Q: What does r2SCAN+rVV10//rev-vdW-DF2 give for Zn(C$_{2}$H$_{5}$)$_{2}$ on Ir(111) in the presence of preadsorbed acac (3.1 ligands/nm²) (1.61 nm² cell, acac: acetylacetonate) (remark: the same calculation in rev-vdW-DF2 missed its lab check on clean surfaces; it may split as it lands; an adsorbed state may be short-lived; the layer has a lower arrangement that the search missed; the search may have missed a lower arrangement of the layer; the clean surface's cell may differ in width; it binds differently on the clean surface)?
A: The change in adsorbate binding energy from the clean surface (positive = weakened, negative = strengthened) is 1.98 eV.

Task: estimate the optB88-vdW//rev-vdW-DF2 result for CH$_{3}$O* on Ru(10$\bar{1}$5) bearing 1.2 pre-adsorbed 1,3-cyclohexadiene (chd) molecules per nm² (1.69 nm² cell, chd: 1,3-cyclohexadiene) (remark: the same calculation in rev-vdW-DF2 missed its lab check on clean surfaces; the clean surface's cell may differ in width).
Answer: change in adsorbate binding energy from the clean surface (positive = weakened, negative = strengthened) 0.11 eV

Q: What does r2SCAN+rVV10//rev-vdW-DF2 give for MoO2(acac)2 adsorbed on Mo(321) precovered with 1.2 acac per nm² (1.67 nm² cell, acac: acetylacetonate) (remark: the same calculation in rev-vdW-DF2 missed its lab check on clean surfaces; an adsorbed state may be short-lived)?
A: The change in adsorbate binding energy from the clean surface (positive = weakened, negative = strengthened) is 1.01 eV.

Q: What does RPBE//rev-vdW-DF2 give for MoCl5 adsorbed on Si-terminated tetragonal MoSi2(112) precovered with 6.5 Cl per nm² (1.24 nm² cell) (remark: the same calculation in rev-vdW-DF2 missed its lab check on clean surfaces; the surface itself rearranges; the layer rearranges into a higher form than its reference, and a lower one may exist; an adsorbed state may be short-lived; may include a further rebuilding of the surface; it binds differently on the clean surface)?
A: The change in adsorbate binding energy from the clean surface (positive = weakened, negative = strengthened) is 2.30 eV.

Q: What does optB88-vdW//rev-vdW-DF2 give for H$_{2}$(ads) on (Co,Si)-terminated CoSi(100) (Si precoverage = 13.7 atoms/nm²) (simulation cell of 1.17 nm² in the surface plane) (remark: the same calculation in rev-vdW-DF2 missed its lab check on clean surfaces; it binds differently on the clean surface)?
A: The change in adsorbate binding energy from the clean surface (positive = weakened, negative = strengthened) is 0.51 eV.

Q: What does rev-vdW-DF2 give for SiH2Cl2 adsorbed on Si-terminated NbSi2(10-12) precovered with 7.8 CH3 per nm² (1.53 nm² cell) (remark: this method missed its lab check on clean surfaces; the surface itself rearranges; it may split as it lands; an adsorbed state may be short-lived; may include a further rebuilding of the surface; it binds differently on the clean surface)?
A: The change in adsorbate binding energy from the clean surface (positive = weakened, negative = strengthened) is 0.64 eV.

Q: What does optB88-vdW//rev-vdW-DF2 give for SiH$_{3}$N(CH$_{3}$)$_{2}$ on NiSi$_{2}$(111) with Si termination and an Cl precoverage of 8.7 per nm² (simulation cell of 1.15 nm² in the surface plane) (remark: the same calculation in rev-vdW-DF2 missed its lab check on clean surfaces; the surface itself rearranges; it binds differently on the clean surface)?
A: The change in adsorbate binding energy from the clean surface (positive = weakened, negative = strengthened) is 0.42 eV.

Q: What does r2SCAN+rVV10//rev-vdW-DF2 give for N2 adsorbed on Rh(111) precovered with 1.9 (Cp) per nm² (1.57 nm² cell) (remark: the same calculation in rev-vdW-DF2 missed its lab check on clean surfaces; the slab's lower magnetic state isn't used; the clean surface's cell may differ in width)?
A: The change in adsorbate binding energy from the clean surface (positive = weakened, negative = strengthened) is 0.03 eV.

Q: What does optB88-vdW//rev-vdW-DF2 give for SiH3Cl adsorbed on Ni-terminated δ-Ni2Si(100) (axes b < a < c) precovered with 5.7 Cl per nm² (1.05 nm² cell) (remark: the same calculation in rev-vdW-DF2 missed its lab check on clean surfaces; the layer rearranges into a higher form than its reference, and a lower one may exist; it may split as it lands)?
A: The change in adsorbate binding energy from the clean surface (positive = weakened, negative = strengthened) is 0.38 eV.

Q: What does rev-vdW-DF2 give for MoF5 adsorbed on Si-terminated Mo3Si(110) precovered with 3.0 N(CH3)2 per nm² (1.35 nm² cell) (remark: this method missed its lab check on clean surfaces; the layer rearranges into a higher form than its reference, and a lower one may exist; an adsorbed state may be short-lived)?
A: The change in adsorbate binding energy from the clean surface (positive = weakened, negative = strengthened) is 0.36 eV.

Task: estimate the optB88-vdW//rev-vdW-DF2 result for Ti(C$_{6}$H$_{6}$)$_{2}$ adsorbed on the N(CH$_{3}$)$_{2}$-precovered, Si-terminated C54-TiSi$_{2}$(111) surface (3.9 N(CH$_{3}$)$_{2}$/nm²) (simulation cell of 1.82 nm² in the surface plane) (remark: the same calculation in rev-vdW-DF2 missed its lab check on clean surfaces; it binds differently on the clean surface).
Answer: change in adsorbate binding energy from the clean surface (positive = weakened, negative = strengthened) 0.44 eV

Q: What does RPBE//rev-vdW-DF2 give for atomic I adsorbed on Si-terminated CoSi2(111) precovered with 0.7 iPr-dad per nm² (1.49 nm² cell, iPr-dad: 1,4-diisopropyl-1,4-diazabutadiene) (remark: the same calculation in rev-vdW-DF2 missed its lab check on clean surfaces; the clean surface's cell may differ in width)?
A: The change in adsorbate binding energy from the clean surface (positive = weakened, negative = strengthened) is -0.03 eV.